Simulation summary

H-covered Si(111), reaction Si2H6(g) + H* → Si2H5* + H2(g) (exchange with a surface group; the molecule's Si atom gives one of its own H atoms to the leaving group, and takes the surface's) at a surface Si atom, 1.15 nm² cell
functional: transition-state theory on HSE06-D3(BJ)//r2SCAN+rVV10 with a ωB97M-V cluster correction
remark: not checked against measurements
base-10 logarithm of the forward reaction rate (s⁻¹ per vacant site) for the gaseous reactant at 1 Torr and 400 °C: -10.1
base-10 logarithm of the forward reaction rate (s⁻¹ per vacant site) for the gaseous reactant at 1 Torr and 600 °C: -6.7
base-10 logarithm of the forward reaction rate (s⁻¹ per vacant site) for the gaseous reactant at 1 Torr and 800 °C: -4.4
base-10 logarithm of the forward reaction rate (s⁻¹ per vacant site) for the gaseous reactant at 1 Torr and 1000 °C: -2.9
log10(k/s⁻¹) from the adsorbed state at 400 °C: -2.5
log10(k/s⁻¹) from the adsorbed state at 600 °C: 1.3

hydrogen-covered silicon (001) 2×1 surface, reaction SiH3(g) + H* → SiH4(g) (abstraction by a radical) at a surface Ge atom next to Ge, 2.36 nm² slab cell
functional: transition-state theory on HSE06-D3(BJ)//r2SCAN+rVV10
remark: r2SCAN+rVV10 missed its lab check on barriers
log₁₀ of the rate of crossing the barrier from the gas, per free site, in s⁻¹, at p = 1 Torr and T = 400 °C: 4.2
log₁₀ of the rate of crossing the barrier from the gas, per free site, in s⁻¹, at p = 1 Torr and T = 600 °C: 4.2
log₁₀ of the rate of crossing the barrier from the gas, per free site, in s⁻¹, at p = 1 Torr and T = 800 °C: 4.2
log₁₀ of the rate of crossing the barrier from the gas, per free site, in s⁻¹, at p = 1 Torr and T = 1000 °C: 4.2
log10(k/s⁻¹) from the adsorbed state at 400 °C: 11.3
log10(k/s⁻¹) from the adsorbed state at 600 °C: 11.7

α-cristobalite SiO$_2$(101) surface with 4.9 single silanols/nm², etch step (*O)2TiF2 + HF(g) → (*O)TiF3 + *OH (HF breaking the Ti-O back bond; once the site has reacted with 1 HF; Ti in place of the reacting Si atom; the site also has a dative bond to *OH), periodic slab with a lateral area of 1.63 nm²
functional: transition-state theory on r2SCAN+rVV10
remark: this method missed its lab check on barriers
base-10 logarithm of the reaction rate in s⁻¹ per unoccupied site, starting from the gaseous reactant at 1 Torr and 250 °C: 4.6
base-10 logarithm of the reaction rate in s⁻¹ per unoccupied site, starting from the gaseous reactant at 1 Torr and 600 °C: 3.7
log10(k/s⁻¹) for barrier crossing from the adsorbed state at 25 °C: 5.1
log10(k/s⁻¹) for barrier crossing from the adsorbed state at 250 °C: 8.3
log10(k/s⁻¹) for barrier crossing from the adsorbed state at 600 °C: 10.0